Simulation summary

At the r2SCAN level, Re substituting for Si in α-quartz silica (minimum-energy configuration at every charge state) (remark: the supercell may bias an open shell's anisotropy; not checked against measurements) shows a lowest principal elastic dipole moment at charge +2 and EF = Ev (positive sign: defect expands the lattice) of -2.3 eV, an intermediate principal value of the elastic dipole tensor (positive = expansive) for charge state +2, Fermi level at the VBM of -1.3 eV and a largest elastic dipole eigenvalue at charge +2, Fermi energy at the valence-band maximum (positive if the lattice expands) of 4.7 eV.
At the PBEsol ΔSCF on r²SCAN+rVV10 geometries level, a surface Si atom (bonded to H and 2 Si, and to O of the adsorbate; 1.4 Å below the adsorbate-free surface's top heavy atom) beside reacted N2O (split into N2 (with no bond to the surface) and O (on Si)) on Si(100)-(2×1), with one OH and one H on each dimer, and every OH on the same side of the row (coverage 0.85 per nm²) (remark: other products may be lower) shows a Si 2p3/2 binding energy (referenced to the vacuum level of the adsorbate-free surface, calibrated to one measured line) of 104.79 eV and a Si 2p3/2 binding energy shift relative to the substrate peak of 1.08 eV.
According to rev-vdW-DF2, the reaction Rh(CH2CHCHCH2)Cp(g) + 47/2 O3(g) → Rh(s) + 9 CO2(g) + 47/2 O2(g) + 11/2 H2O(g) (remark: this method missed its lab check, putting depositions too far uphill) has a reaction energy without zero-point or thermal corrections of -80.89 eV, a free energy of reaction, ΔGr, at 200 °C and a partial pressure of 1 bar for each gas of -89.71 eV, a free energy of reaction, ΔGr, at 300 °C and a partial pressure of 1 bar for each gas of -91.66 eV and a free energy of reaction, ΔGr, at 400 °C and a partial pressure of 1 bar for each gas of -93.55 eV.
According to ωB97M(2)//PBE0-D3(BJ), the gas-phase reaction SiF3(OiPr) → SiHF3 + Me2CO (remark: not checked against measurements) has a Δ‡H at 298 K (one step) of 288.8 kJ/mol.
According to rev-vdW-DF2 on r²SCAN+rVV10 geometries, one Ir atom on free-standing monolayer h-BN with a four-atom hole (one N and its three neighbours) (remark: the same calculation in r2SCAN+rVV10 missed its lab check) has a binding strength at the deepest site, measured from the isolated atom (positive if bound) of 7.95 eV and a ΔE at the most stable site, relative to an adatom on the defect-free sheet of -6.96 eV.
According to HSE06, Ca/W co-doped tetragonal Hf₀.₅Zr₀.₅O₂ (P42/nmc) with 6.25% Ca and 6.25% W on the cation sites (0 GPa, Hf₁₄Zr₁₄Ca₂W₂O₆₄ quasirandom supercell, single configuration) (remark: not checked against measurements; the tetragonal cell is distorted, and is tetragonal only on average) has a short lattice constant of the pseudocubic cell of 5.086 angstrom, an intermediate-length cell edge in the pseudocubic setting of 5.090 angstrom and a longest cell edge in the pseudocubic setting of 5.269 angstrom.
According to RPBE on rescaled r²SCAN geometries, a free-standing 0.68 nm thick (110) film of WSi2 (I4/mmm) (3 atomic layers, with 5.6 Cl atoms/nm² adsorbed in an ordered layer on the top face) (remark: this method missed its lab check on elements' work functions) has an electron work function W, mean of the top and bottom sides of 4.99 eV.
According to detailed balance with unit sticking on RPBE//rev-vdW-DF2, cyclo-CH₂CH₂CH₂CH₂CHCH adsorbed on Ir(211) (remark: the same calculation in rev-vdW-DF2 missed its lab check on binding energies) has a log10(kd/s⁻¹) for desorption at 200 °C of 8.5, a log10(kd/s⁻¹) for desorption at 300 °C of 10.0 and a log10(kd/s⁻¹) for desorption at 400 °C of 11.0.
According to optB88-vdW//rev-vdW-DF2, the reaction Mo(PhEt)2* → Mo(PhEt)* + PhEt* on Mo(110) (PhEt: ethylbenzene) (remark: the same calculation in rev-vdW-DF2 missed its lab check; the path may rise further; only an estimate, as no saddle converged) has a reaction barrier measured from the adsorbed reactant of 1.09 eV and a TS energy vs. gas-phase reactant of -1.01 eV.
At the r2SCAN level, interstitial O₂ in a-InGaZnO with In:Ga:Zn = 1:3:2 (charge -2, as a peroxide ion, with O bonded to Zn at 1.99 Å, Ga at 2.09 Å, Ga at 2.29 Å, and O bonded to Zn at 2.11 Å, Ga at 2.12 Å, In at 2.34 Å) (remark: a learned potential made the glass) shows a bond length d(O-O) of 1.471 angstrom, a highest defect-mode frequency in the harmonic, fixed-host approximation of 892 1/cm and a Bader charge averaged over those O atoms of -0.72 e.
According to PBEsol, an α-In2Se3-type monolayer of Ga2Se3 in its polar form (the polar form is taken with its fourfold metal below and sixfold above, doped by two symmetric gates, carriers at 300 K, atoms held fixed, steps are vacuum above minus below, each extrapolated to the plane midway between the outermost atoms) (remark: not checked against measurements) has a Δφ (10×10¹³ holes/cm²) of -965.3 mV, a Δφ (3×10¹³ holes/cm²) of -1115.7 mV, a Δφ (1×10¹³ holes/cm²) of -1156.7 mV, a potential step at zero carrier density of -1176.8 mV, a potential step at an electron density of 1×10¹³ cm⁻² of -1170.2 mV and a potential step at an electron density of 3×10¹³ cm⁻² of -1162.4 mV.
At the r²SCAN+rVV10 on rev-vdW-DF2 geometries level, an ordered monolayer of the amine C8H19N (R-NH2 → RNH2*, R = octyl) on unmodified TiN (100) surface (packing density 4.48 molecules/nm², 2 per supercell) (remark: not checked against measurements) shows a ΔE_rxn per molecule (vs uncoated surface + gas, negative if favourable) of -1.50 eV and a substrate workfunction (WF) before SAM deposition of 2.78 eV.
At the r2SCAN level, a Si dangling bond (backed by three Si, a model of the Pb1 centre) near the interface of SiO₂/Si(001) (0.6 Å into the Si from interface 2, total charge 0, reaction: Si-H → bare Si + H in a nearby bond) (remark: one path at one site in one model; only H's modes are counted; the same calculation in HSE06 missed its lab check) shows a zero-point vibrational energy (ZPVE) correction to the forward barrier height, with H of -0.064 eV, a ΔE_ZPE‡ (forward, D) of -0.045 eV, a ZPE(transition state) − ZPE(final state) for hydrogen of -0.062 eV, a ZPE correction to the reverse activation energy (D) of -0.044 eV, a zero-point energy contribution to ΔE of reaction, with hydrogen of -0.001 eV and a reaction ZPE change, products minus reactants, with D of -0.001 eV.
At the r2SCAN level, interstitial Pt in hexagonal La2O3 (P-3m1) shows a shortest Pt–O bond length, q = +4 of 2.08 angstrom, a shortest Pt–O bond length, q = +2 of 2.01 angstrom and a shortest Pt–O bond length, q = 0 of 2.04 angstrom.
At the r2SCAN level, migration of the Ta interstitial in 4H-silicon carbide (P6₃mc, #186) (path: the lowest for long-range travel within one plane, charge 0) (remark: a rival form or path lies close; the supercell may bias an open shell's anisotropy; not checked against measurements) shows a lowest principal value of the elastic dipole difference, saddle point minus orientation-averaged ground state (positive = expansive) of 0.5 eV, a second-largest eigenvalue of the migration dipole tensor P_sad − ⟨Pgs⟩, ground state averaged over its orientations, positive sign for dilation of 4.1 eV and a highest principal value of the activation elastic dipole tensor (saddle point minus orientation-averaged ground state, positive for expansion) of 11.4 eV.
At the CCSD(T)//ωB97X-D3(BJ) level, the gas-phase dissociative electron attachment e⁻ + Si(SiCl3)Cl → SiCl⁻ + SiCl3 (remark: not checked against measurements) shows a thermochemical reaction threshold ΔE(0 K) of 1.34 eV.
According to r²SCAN ΔSCF on r²SCAN+rVV10 geometries, a surface O atom (bonded to H and 2 Al; donating an H bond to Cl; 2.4 Å below the adsorbate-free surface's top heavy atom) beside intact adsorbed AlMe2Cl on OH-terminated amorphous Al₂O₃ (7.2 OH nm⁻²) (adsorption density 0.90 nm⁻²) (remark: its lab check passed, but had no case like this; one small patch, and a learned potential made the glass; the surface is metastable, as it has a lower form; a bond of the surface opens) has an O 1s binding energy (referenced to the vacuum level of the adsorbate-free surface, calibrated to one measured line) of 538.35 eV, an O 1s binding energy shift relative to the substrate peak of 2.32 eV, an O 1s CLS in the initial-state approximation, relative to the substrate peak of 1.68 eV and a core-hole screening contribution to the O 1s BE shift relative to the substrate signal of 0.64 eV.
According to ωB97M-V//PBE0-D3(BJ), the gas-phase reaction Y(Me-amd)3 + H2O → Y(OH)(Me-amd)2 + HMe-amd (Me-amd: N,N'-dimethylacetamidinato) (remark: not checked against measurements) has a ΔH(298 K) of reaction of 16.3 kJ/mol, a ΔG_rxn at 298 K and 1 bar of 7 kJ/mol, a ΔG_rxn at 500 K and 1 bar of -2 kJ/mol and a ΔG_rxn at 700 K and 1 bar of -11 kJ/mol.
According to ωB97X-D3(BJ), gaseous P(O)H⁻ (doublet, anion of: hydridooxophosphorus) has a P–O distance of 1.542 angstrom, a P–H distance of 1.477 angstrom and a H–P–O angle of 105 °.
At the HSE06 level, L12 scandium trialuminide (remark: not checked against measurements) shows a specific Sharvin conductance, (001) plane of 0.577 ×10¹⁵ S/m², a specific Sharvin conductance, (110) plane of 0.566 ×10¹⁵ S/m², a specific Sharvin conductance, (111) plane of 0.540 ×10¹⁵ S/m² and a mean ballistic G/A, averaged over all planes of 0.564 ×10¹⁵ S/m².
According to RPBE, diffusion of boron along the Σ3 (111)[1-10] symmetrical tilt grain boundary in body-centered cubic tungsten (remark: the same calculation in r2SCAN missed its lab check) has an Arrhenius activation energy for diffusion along [1-10], including any point-defect formation term of 2.32 eV, an Arrhenius activation energy for diffusion along [11-2], including any point-defect formation term of 2.32 eV, an activation energy in the easiest direction minus the bulk value of 0.75 eV and an activation energy in the easiest direction minus the bulk value, plus the segregation energy of -2.48 eV.
According to scalar-relativistic r²SCAN, an isolated pair of neutral C and Y atoms (lowest electronic state found) has an ε_HOMO(R = 1.5 Å) of -3.47 eV and an ε_HOMO(R = 1.6 Å) of -3.63 eV.
At the HSE06 level, Eu-substituted m-phase Hf₀.₅Zr₀.₅O₂ (P21/c) with a Eu cation fraction of 6.25% and a compensating O-vacancy fraction of 1.56% (0 GPa, Hf₁₅Zr₁₅Eu₂O₆₃ quasirandom supercell, single configuration) (remark: not checked against measurements) shows a short lattice constant of the pseudocubic cell of 5.169 angstrom, an intermediate-length cell edge in the pseudocubic setting of 5.209 angstrom and a longest cell edge in the pseudocubic setting of 5.336 angstrom.
At the r2SCAN level, the 102 O atoms in amorphous Ga-Zn oxide (Ga:Zn = 5:1) (defect-free, quenched sample 2) (remark: not checked against measurements; a learned potential made the glass) shows an initial-state σ(ΔEB) of O 1s across atoms of 0.38 eV, a most negative O 1s core-level binding-energy shift from the average (initial-state approximation) of -1.23 eV and a largest positive deviation of the initial-state O 1s core-electron binding energy (CEBE) from its mean over the atoms of 0.72 eV.
At the LAK + Boltzmann transport with a constant relaxation time level, SnZnBa (P6₃/mmc, #194) (structure optimized with r2SCAN) (remark: the same calculation in r2SCAN missed its lab check on Hall coefficients for a constant mean free path; the mean Hall coefficient's sign depends on the scattering that is assumed; so anisotropic that a polycrystal's value can lie far from the mean) shows a weak-field ordinary Hall coefficient at 295 K with the magnetic field along the a axis of 37.7 ×10⁻¹⁰ m³/C, a RH (ordinary, B → 0, B ∥ c, T = 295 K, negative if electron-like) of 172 ×10⁻¹⁰ m³/C and a 295 K ordinary Hall coeff. (low field, avg. over directions, − for electrons, + for holes) of 82.6 ×10⁻¹⁰ m³/C.
According to ωB97M-V/SMD//B3LYP-D4, Si–N bond cleavage by aqueous OH⁻ in the silicon nitride cluster model SiF₃-NHSiH₃ (3 additional explicit water molecules, 1 M etchant, associative mechanism) (remark: this method missed its lab check) has a G(TS4) − G(separated reactants) for Si-N cleavage at 25 °C of -42.7 kJ/mol and a relative free energy of the product complex (PC) at 25 °C, with the sum of the isolated reactants set to zero of -95.4 kJ/mol.
At the RPBE level, the Σ51 (117)[1-10] symmetric tilt grain boundary in rock-salt TiC (remark: not checked against measurements) shows an interfacial work of separation of 1.96 J/m2.
At the binary-encounter-Bethe (BEB) theory on Hartree-Fock orbitals with an ωB97M-V threshold level, gaseous Ga(NH2)3 (name: triamidogallium) (remark: not checked against measurements) shows an electron-impact ionization rate constant (Maxwellian EEDF, Te = 2 eV) of 3e-16 m³/s, an electron-impact ionization rate constant (Maxwellian EEDF, Te = 3 eV) of 2.2e-15 m³/s, an electron-impact ionization rate constant (Maxwellian EEDF, Te = 5 eV) of 1.4e-14 m³/s and an electron-impact ionization rate constant (Maxwellian EEDF, Te = 10 eV) of 7e-14 m³/s.
At the rev-vdW-DF2 level, Al(N(CH3)2)2(iPr-amd) adsorbed on Al/Co-terminated CoAl(110) (iPr-amd: N,N'-diisopropylacetamidinate) shows a shortest Al–Co bond length between adsorbate and surface of 2.69 angstrom, a nearest-neighbor distance from adsorbate Al to surface Al of 3.05 angstrom, a shortest N–Al bond length between adsorbate and surface of 2.04 angstrom, a d(Al–C) in the adsorbate of 2.46 angstrom, a max. C-C bond length (adsorbate) of 1.54 angstrom and a largest Al-N bond length inside the adsorbate of 2.12 angstrom.
According to HSE06, interstitial nickel within the layer of free-standing single-layer 1T-PtSe₂ (remark: a charge is only barely stable) has a stable charge state at midgap Fermi level of 0.00 e, a most positive stable charge state of 1 e and a minimum stable defect charge q_min of -1 e.
According to r²SCAN + Boltzmann transport with a constant mean free path, Hg3NbF6 (P-31m) (r2SCAN structure) (remark: this method missed its lab check; without dispersion, so weakly bound layers or chains may lie too far apart; the mean Hall coefficient's sign depends on the scattering that is assumed; may not be converged; so anisotropic that a polycrystal's value can lie far from the mean; numerically unsure, as it hardly conducts in one direction) has a weak-field ordinary Hall coefficient at 295 K with the magnetic field along the a axis of -2.49 ×10⁻¹⁰ m³/C, a RH (ordinary, B → 0, B ∥ c, T = 295 K, negative if electron-like) of -2.15 ×10⁻¹⁰ m³/C and a 295 K ordinary Hall coeff. (low field, avg. over directions, − for electrons, + for holes) of -2.37 ×10⁻¹⁰ m³/C.
According to r2SCAN, N at a substitutional site complexed with O at a substitutional site in diamond (carbon) (charge +1, C3v symmetry, atom: the defect's O, with 3 C as neighbours) has a largest wavenumber from the one-atom partial Hessian (rest of the lattice frozen) of 724 1/cm, an Einstein-oscillator wavenumber ν̃_E for one atom vibrating along its second-stiffest axis in an otherwise rigid lattice of 708 1/cm and a lowest vibrational wavenumber from the single-atom partial Hessian (all other atoms frozen) of 657 1/cm.